Computed values

K3LiO2 [Pn-3m]
functional: PBEsol
E<sub>f</sub>: -1.05 eV atom⁻¹

anti-ReO3 copper(I) nitride
functional: HSE06
E<sub>f</sub>: 0.19 eV atom⁻¹
measured: formation enthalpy = 17.7 kcal/mol

NiCaS<sub>2</sub> [#63]
functional: r2SCAN
E<sub>f</sub>: -1.31 eV atom⁻¹

Ag<sub>2</sub>BaP<sub>4</sub> [#70]
functional: r2SCAN
E<sub>f</sub>: -0.37 eV atom⁻¹

ordered K<sub>0.5</sub>Na<sub>0.5</sub>C [#59]
functional: LDA
remark: doubtful: it includes the strain energy of another functional's geometry
E<sub>f</sub>: 0.31 eV atom⁻¹

Hg<sub>2</sub>Mg<sub>3</sub>SSe<sub>4</sub> [#160]
functional: PBEsol
E<sub>f</sub>: -0.83 eV atom⁻¹

GaZn<sub>2</sub>AgS<sub>4</sub> [#121]
functional: vdW-DF3-opt2
E<sub>f</sub>: -0.73 eV atom⁻¹

ordered Mg<sub>0.25</sub>Cd<sub>0.75</sub>O [#215]
functional: HSE06
E<sub>f</sub>: -1.42 eV atom⁻¹

Zn<sub>3</sub>Ge<sub>5</sub> [#166]
functional: HSE06
remark: doubtful: it includes the strain energy of another functional's geometry
E<sub>f</sub>: 0.33 eV atom⁻¹

SnZn<sub>2</sub>SiO<sub>6</sub> [#146]
functional: PBEsol
E<sub>f</sub>: -1.86 eV atom⁻¹

Mo<sub>2</sub>NbC<sub>2</sub> [#166]
functional: PBEsol
E<sub>f</sub>: -0.32 eV atom⁻¹

Mn<sub>2</sub>CaSb<sub>2</sub> [#11]
functional: PET-OMat-S (machine-learned potential)
remark: doubtful: it relaxed to a cell whose proportions differ from the given one's by over 8%
E<sub>f</sub>: -0.28 eV atom⁻¹